Calculated properties

compound & system & method & remark & result \\
\hline
e + SiH$_{2}$FCl → F + SiH$_{2}$Cl+ + 2e (dissociative ionization, gas phase) & - & PBE0-D3(BJ)//ωB97X-D3(BJ) & not checked against measurements & 0 K thermochemical threshold energy 14.30 eV \\
the aqueous cleavage of the Ga-O bond of [Ga(OH)3-OSi(OH)3]⁻ (a cluster model of a silicate of Ga) by HF & 3 further explicit waters, etchant at 1 mol/L, a path on which the metal first binds the new group & r2SCAN-D4/SMD//B3LYP-D4 & this method missed its lab check; includes the metal's uptake of water; the metal may hold too few waters; forms with a further bridge, which can be much lower, were left out & G$_{rel}$ of the reactant complex (RC) at 25 °C, with the infinitely separated reactants set to zero -17.8 kJ mol⁻¹; activation free energy from the separated reactants to the first transition state (Ga–F bond formation) at 25 °C 11.0 kJ mol⁻¹; relative Gibbs energy of intermediate 1 (bond intact, new group other than H2O on the metal center, 25 °C, separated reactants = 0) -29.8 kJ mol⁻¹; Gibbs energy ΔG at 25 °C of transition state 2 (2 hydrogen transfers) referenced to infinitely separated reactants 13.4 kJ mol⁻¹; ΔG of the second intermediate vs. separated reactants (bond intact, new ligand other than H2O on the metal, 25 °C) -4.8 kJ mol⁻¹; Gibbs free energy of the product complex relative to the separated reactants at 25 °C -17.0 kJ mol⁻¹ \\
gas-phase reaction H2O + cyclo[CH2SiH2CH2SiH2] → CH3SiH2CH2SiH2OH & second reactant: a molecular model of a carbosilane ring of two Si; surface modeled: a low-k organosilicate & ωB97M-V//ωB97X-D3(BJ) & - & quantum tunnelling correction factor at 100 °C from the Eckart model for the highest transition state 1.4; quantum tunnelling correction factor at 200 °C from the Eckart model for the highest transition state 1.3; quantum tunnelling correction factor at 300 °C from the Eckart model for the highest transition state 1.2; quantum tunnelling correction factor at 400 °C from the Eckart model for the highest transition state 1.1 \\
bare silicon (001) wafer surface, 2×1 reconstructed & reaction B2H6(g) → BH3* + BH3* (dissociative adsorption; the two halves go to opposite ends of two neighbouring dimers) at whichever two nearby dimer atoms give the lowest path (bare Si and bare Si), 2.36 nm² supercell & r2SCAN+rVV10 & not checked against measurements & adsorption energy of the reactant before it reacts (negative values mean binding) -0.41 eV; energy of the product relative to the separated reactants -1.22 eV; energy of reaction from isolated reactants to product, at the best site identified -1.39 eV \\